DFT results

We ran r²SCAN on InGa3N4 (indium gallium nitride) (space group Amm2) (biaxially strained by +2% in the (001) plane) and found that its strain energy is 6.633 meV/atom and its mean in-plane stress σ_∥ (positive = tensile) is 4.233 GPa.
When Cd4SSe2Te (space group I-42m) is calculated with Stillinger-Weber (force field), the G_Hill is 29.66 GPa, the aggregate Young's modulus Y (VRH) is 74.84 GPa, the C11 is 84.68 GPa, the C12 is 36.26 GPa, the C13 is 36.25 GPa and the C33 is 83.57 GPa.